Calculated properties

compound; space group; case; functional; remark; result
NaTaOCl4; C2; -; r2SCAN+D3(BJ); -; average volume per atom 22.4 Å³/atom
ordered Mg0.25Cd0.75S; No. 215; (001) biaxial strain, ε∥ = -2.4%, ε⊥ = 0; MN15-L; -; calculated band gap 2.43 eV
Fe2Pt2Al; No. 12; -; PBEsol+DMFT; -; calculated band gap 0.00 eV
In4Ga2N5As; P3m1; -; GGA-PBEsol; -; formation energy 0.01 eV atom⁻¹
K3NaCu2As2; No. 6; -; HSE; -; "highest Γ-point phonon frequency of the simulation cell 274.6 cm⁻¹; enthalpy of mixing ΔH_mix from the Cmcm end members Na2CuAs and K2CuAs 17.33 meV per atom"
Mo2SnS6; P-3m1; -; HSE; -; calculated band gap 0.00 eV
PdP2O6; No. 53; ε_[100] = -1.5%, uniaxial; MACE-MPA-0 (machine-learned potential); without LO-TO splitting; ω_max(Γ) 1121 cm⁻¹
Sr2Pd2Ag; Immm; -; MACE-MPA-0 (machine-learned potential); -; lowest optical phonon frequency at Γ (imaginary shown as negative) 64.55 cm⁻¹
ZnHg2TeSSe; No. 4; -; PET-MAD-S 1.6 (machine-learned potential); -; "Hill-averaged shear modulus GH 17.74 GPa; polycrystalline Young's modulus (Hill) 47.60 GPa; ν_VRH 0.342; polycrystalline P-wave velocity 3.234 km s⁻¹; shear sound speed (polycrystalline) 1.586 km s⁻¹; Debye temperature ΘD from the average sound velocity 175.3 K"
B2 cobalt monoaluminide; -; ε_biax = +3% in the (111) plane; MACE-MPA-0 (machine-learned potential); without LO-TO splitting; ω_max(Γ) 296 cm⁻¹
Cd2Zr3O8; C2/m; -0.8% uniaxial strain along [001]; r²SCAN; without LO-TO splitting; ω_max(Γ) 659 cm⁻¹
V2MnFe; No. 225; -; WC; doubtful; "electronic density of states near the Fermi level (within about 0.2 eV) 1.026 states/eV per atom; average band velocity magnitude at EF 2.423 10⁵ m/s; DOS spin polarization near EF 37.36 %; maximum local spin moment 1.544 μ_B"
MgZn2SeTe2; Imm2; +2.25% shear strain between [100] and [010]; GGA-PBEsol; -; "lowest optical phonon frequency at Γ (imaginary shown as negative) 53.37 cm⁻¹; average high-frequency dielectric constant 7.316; orientationally averaged refractive index in the long-wavelength limit 2.705"
Ir4Ni; No. 166; ε_biax = -3% in the (0001) plane; WC; -; electronic density of states near the Fermi level (within about 0.2 eV) 1.145 states/eV per atom
L10 titanium monoaluminide; -; applied [001]–[110] shear of +1.2%; r²SCAN; -; lowest optical phonon frequency at Γ (imaginary shown as negative) 277.6 cm⁻¹
MgFeNi2C; No. 123; -1.5% strain along [100], no Poisson relaxation; r²SCAN; "doubtful; without LO-TO splitting"; ω_max(Γ) 634 cm⁻¹